Computed values

Task: estimate the r²SCAN+rVV10//rev-vdW-DF2 result for the reaction N2H4* → 2 NH2* on Mo(110) precovered with 10.7 F per nm² (1.12 nm² cell) (remark: the same calculation in rev-vdW-DF2 missed its lab check on clean surfaces' barriers; the layer has a lower arrangement that the search missed; any barrier to entering the layer is left out).
Answer: transition-state energy referenced to the vapor-phase reactant -1.45 eV

Q: What does optB88-vdW//rev-vdW-DF2 give for the surface reaction CH₃CH(CH₃)OH_ads → CH₃CH(CH₂)OH_ads + H_ads on Rh(111) with 3.0 × 10¹⁴ cm⁻² of preadsorbed PF₃ (1.01 nm² cell) (remark: the same calculation in rev-vdW-DF2 missed its lab check on clean surfaces' barriers; any barrier to entering the layer is left out)?
A: The transition-state energy referenced to the vapor-phase reactant is -0.23 eV.

Q: What does RPBE//rev-vdW-DF2 give for the reaction H2* → 2 H* on Si-terminated tetragonal MoSi2(112) precovered with 16.9 Si per nm² (1.24 nm² cell) (remark: the layer has a lower arrangement that the search missed; the surface itself rearranges; counts from the reactant's rearranged layer)?
A: The transition-state energy referenced to the vapor-phase reactant is 0.81 eV and the ΔΔE_TS (covered − clean, each vs. gas phase) is 0.00 eV.

Task: estimate the r²SCAN+rVV10//rev-vdW-DF2 result for the reaction CH3CH(CH3)OH* → CH3CH(CH3)O* + H* on Ru(0001) precovered with 1.9 (EtCp) per nm² (1.59 nm² cell) (remark: the same calculation in rev-vdW-DF2 missed its lab check on clean surfaces' barriers; any barrier to entering the layer is left out).
Answer: transition-state energy referenced to the vapor-phase reactant -0.41 eV

Task: estimate the RPBE//rev-vdW-DF2 result for the reaction Ir(MeCp)(cod)* → Ir(MeCp)* + cod* on Ir(111) (cod: 1,5-cyclooctadiene) (remark: DFT didn't follow the whole path).
Answer: transition-state energy referenced to the vapor-phase reactant 2.62 eV